At the HISS level, FeGa2MnNi4 [No. 123] shows an electronic density of states near the Fermi level (within about 0.2 eV) of 0.178 states/eV per atom, a spin polarization around the Fermi energy of 34.54 % and a maximum site-projected spin moment of 4.042 μ_B.

According to TPSS, NaNbO6PbSr [No. 216] (remark: doubtful) has a m_h* (harmonic average over directions) of 1.494 m0.

At the r²SCAN level, Al2BN4Y [No. 10] shows a calculated E_g of 0.7 eV.

At the r²SCAN level, Au8Zn2Al [C2/m] shows a minimum optical phonon frequency ω_min at the Γ point (imaginary modes negative) of 22.06 1/cm.

At the GGA-PBEsol level, Fe2InSe2 [No. 139] shows a volume of 19 Å^3/atom.

At the Stillinger-Weber (force field) level, Hg7S3Te4 [R3m] shows a volume of 30 Å^3/atom.

At the HSE level, CaPt2ZnSn [P4/nmm] shows a bulk modulus B of 96 GPa.

According to r2SCAN+rVV10, GeNiO3 [No. 155] (ordered R32 structure with 88% unlike-atom pairs) (remark: not the ground state) has a m_h* (harmonic average over directions) of 1.968 m0 and a maximum site-projected spin moment of 1.663 μ_B.

According to r²SCAN, AuIn4 [I41/a] has a heat of formation of -0.2 eV/atom.

According to PET-OMat-S (machine-learned potential), Al2Ni7 [No. 164] has a minimum optical phonon frequency ω_min at the Γ point (imaginary modes negative) of 98.84 1/cm.

At the sX-LDA level, BaSrLaTaO6 [Cm] (+3% uniaxial strain along [001], other dimensions held) shows a calculated E_g of 4.8 eV.

At the GGA-PBEsol level, Rh2NiSe6 [C2/m] shows a mean distance between the nickel site and the 6 closest atoms of 2.414 angstrom.

At the rigid-ion Morse (force field) level, Mg2O6TiZr [No. 146] shows a volume of 11 Å^3/atom.

According to r²SCAN, fluorite-type BiO2 has an electronic density of states near the Fermi level (within about 0.4 eV) of 0.560 states/eV per atom and an energy relative to the rutile phase of 88.68 meV atom⁻¹.

According to r²SCAN, Ca4SbBr5 [C2/m] has a calculated direct gap E_g,dir of 1.709 eV.

At the r2SCAN-L level, CuPd [No. 166] (at 9 gigapascals) shows an electronic density of states near the Fermi level (within about 0.2 eV) of 0.447 states/eV per atom and a mean carrier speed at the Fermi energy of 6.491 10⁵ m/s.